Calculated properties

According to PET-OMat-S (machine-learned potential), AuCuZn2 (Pmmn) has a minimum optical phonon frequency ω_min at the Γ point (imaginary modes negative) of 62.11 1/cm. At the HISS level, Ti2Co3NiSi4 (C222, No. 21) shows an atomic volume of 12.2 Å^3/atom. According to optB88-vdW, MnV2S6 (C2/m) (remark: doubtful: it includes the strain energy of another functional's geometry) has an E_f of -1.13 eV atom⁻¹. At the HSE level, V2RhPt (P4/mmm, No. 123) shows a minimum optical phonon frequency ω_min at the Γ point (imaginary modes negative) of 91.87 1/cm. At the SevenNet-0 (machine-learned potential) level, MgHg2S3 (Cc, No. 9) (remark: without LO-TO splitting) shows a maximum zone-center phonon frequency (no LO-TO splitting) of 313 1/cm. According to GGA-PBEsol, InAl2P2As (Imm2, No. 44) has an atomic volume of 22.8 Å^3/atom. At the AM05+U+SOC level, Cs5CoSeO2 (P4/mmm) shows a magnetic moment per atom of 0.22 μB/atom. At the GGA-PBEsol level, cubic CsPbBr3 (Pm-3m) (-4.5% uniaxial strain along [001]) shows a D_calc of 4.941 g/cc, an avg. NN distance rNN of 3.113 angstrom, a shortest Cs nearest-neighbour distance of 4.067 angstrom, a maximum first-shell bond length around cesium of 4.170 angstrom and an average strain perpendicular to the loading direction of 0.543 %. Experimentally, unstrained CsPbBr3 (orthorhombic, Pnma) has a density of 4.86 g/cm³. According to PBEsol+SOC, TiTa2Mo5 (I4/mmm, No. 139) has a density of electronic states g(E) within roughly 0.2 eV on either side of the Fermi level of 0.769 states/eV per atom. According to WC, RbNaPo (P4/nmm, No. 129) has a 50th-percentile optical transition energy of 3.974 eV. According to r²SCAN, Pb7SSe4Te2 (R-3m, No. 166) (uniaxial strain ε = +0.8% along [11-20]) has an atomic volume of 30.6 Å^3/atom. According to PET-OMat-S (machine-learned potential), Ti2MoNi (Fm-3m, No. 225) has an E_f of -0.28 eV atom⁻¹. According to HLE17, CdI2-type HfSe2 (uniaxial strain ε = +1.5% along [1-100]) (remark: doubtful) has a me* of 0.56 m₀. At the HSE12 level, LiICl2 (P6_3/mmc, No. 194) shows a calculated minimum vertical band gap of 2.452 eV and a hole conductivity effective mass (directional harmonic mean) of 0.943 m₀. According to rev-vdW-DF2, Ge2SeTe (P21/m) (+3.38% shear strain between [100] and [010]) (remark: doubtful: the gap is so narrow that the bands may be crossed or inverted) has a calculated minimum vertical band gap of 0.276 eV. At the r2SCAN+rVV10 level, ZrSe2 (R-3m, No. 166) shows an atomic volume of 26.4 Å^3/atom.